We ran DFT-PBE on Ni3AgCu2Sn2 [Cmmm] (+1.6% biaxial strain in the (100) plane, other dimensions held) and found that its ⟨d_NN⟩ is 2.656 Å, its smallest first-neighbour distance of tin is 2.610 Å and its maximum distance from Sn to its first-shell neighbors is 2.950 Å.
We ran DFT-PBEsol on GeSi3O8 [Pmmm] (+2.4% biaxial strain in the (001) plane, other dimensions held) and found that its ⟨d_NN⟩ is 1.820 Å, its smallest first-neighbour distance of oxygen is 1.792 Å and its maximum distance from O to its first-shell neighbors is 1.898 Å.
We ran DFT-PBE on NbAlC2 [P3m1] (on the lattice of NbSiC2) and found that its ⟨d_NN⟩ is 1.987 Å and its ⟨d⟩ from the Al site to its 4 NNs is 1.997 Å.
We ran DFT-PBEsol on a free-standing 2D crystal of Sn3PbO4 (-0.8% uniaxial strain in its plane, at right angles to a shortest lattice vector) and found that its ⟨d_NN⟩ is 2.217 Å, its distance between the outermost atomic planes is 2.453 Å, its smallest first-neighbour distance of lead is 2.324 Å, its maximum distance from Pb to its first-shell neighbors is 2.324 Å and its resulting in-plane strain in the transverse direction is 0.003 %.
When NiAl2 [Fm-3m] (on the lattice of RhAl2) is calculated with DFT-PBEsol, the ⟨d_NN⟩ is 2.520 Å and the ⟨d⟩ from the Ni site to its 8 NNs is 2.520 Å.
We ran DFT-PBEsol on SrScSn2Si2 [Amm2] (-1.5% biaxial strain in the (001) plane, other dimensions held) and found that its ⟨d_NN⟩ is 2.848 Å, its smallest first-neighbour distance of tin is 2.811 Å and its maximum distance from Sn to its first-shell neighbors is 3.561 Å.
We ran DFT-PBE on Fe5Pt3 [Im-3m] (on the lattice of Fe5Ni3) and found that its ⟨d_NN⟩ is 2.477 Å and its ⟨d⟩ from the Pt site to its 8 NNs is 2.477 Å.
We ran DFT (LDA) on rubidium graphite [P6/mmm] (+2% uniaxial strain along [0001], other dimensions held) and found that its ⟨d_NN⟩ is 1.616 Å, its smallest first-neighbour distance of carbon is 1.424 Å and its maximum distance from C to its first-shell neighbors is 1.425 Å.
When hafnium silicate [F-43m] (on the lattice of GeSiO4) is calculated with DFT-PBE, the ⟨d_NN⟩ is 1.578 Å and the ⟨d⟩ from the Hf site to its 4 NNs is 1.817 Å.
When BaSrRu2O6 [Imm2] (+2.4% biaxial strain in the (001) plane, other dimensions held) is calculated with DFT-PBE, the ⟨d_NN⟩ is 2.162 Å, the smallest first-neighbour distance of ruthenium is 2.037 Å and the maximum distance from Ru to its first-shell neighbors is 2.070 Å.
When CoNiSi4 [I41/amd] (+1.6% uniaxial strain along [110], other dimensions held) is calculated with DFT-PBE, the ⟨d_NN⟩ is 2.327 Å, the smallest first-neighbour distance of silicon is 2.323 Å and the maximum distance from Si to its first-shell neighbors is 2.362 Å.
When KInS2 [R-3m] (+1.5% biaxial strain in the (0001) plane, other dimensions held) is calculated with DFT-PBEsol, the ⟨d_NN⟩ is 2.797 Å, the smallest first-neighbour distance of sulfur is 2.673 Å and the maximum distance from S to its first-shell neighbors is 2.673 Å.
We ran DFT-PBEsol on BaPbZrHfO6 [Pmmm] (on the lattice of BaPbZrTiO6) and found that its ⟨d_NN⟩ is 2.190 Å and its ⟨d⟩ from the Hf site to its 6 NNs is 2.024 Å.
When NbW3Se6Te2 [Pm] (+1.6% uniaxial strain along [010], other dimensions held) is calculated with PBE+D3(BJ), the ⟨d_NN⟩ is 2.575 Å, the smallest first-neighbour distance of tellurium is 2.727 Å and the maximum distance from Te to its first-shell neighbors is 2.770 Å.
When a sheet of GeBiSbSe4 is calculated with DFT-PBEsol, the ⟨d_NN⟩ is 2.780 Å, the distance between the outermost atomic planes is 10.36 Å, the lattice constant a is 3.993 Å and the average distance from the Se site to its first coordination shell is 2.889 Å.
When Al2PAs [P3m1] (+2.4% shear strain between [1-100] and [0001]) is calculated with DFT-PBEsol, the ⟨d_NN⟩ is 2.393 Å, the smallest first-neighbour distance of arsenic is 2.427 Å and the maximum distance from As to its first-shell neighbors is 2.463 Å.